DFT results

r²SCAN+rVV10 run on YB [R-3m] finished: unscreened plasma energy of free electrons = 4.12 eV, least unscreened plasma energy over polarisations = 3.31 eV, lowest plasmon = 15.54 eV, plasmonic quality −ε1/ε2 at 633 nm = 0.22, sunlight absorbed by an opaque piece = 49 %, daylight through a 10 nm film = 46 %
r²SCAN run on BaCaSn [P6_3mc] finished: quadrupole coupling size (Ca) = 2.98 MHz, highest NQR line (Ca) = 0.639 MHz, field gradient Vzz (Sn) = 8.76 ×10²¹ V/m², field gradient's asymmetry (Sn) = 0.00
r²SCAN+rVV10 run on C7H8Br2 [P-1] finished: mean electron mass = 3.10 m_e
r²SCAN+rVV10 run on Cu3Te4 [C2/m] finished: colour CIELAB (L*) = 76, colour CIELAB (a*) = 3, colour CIELAB (b*) = 7, colour CIELAB (C*) = 7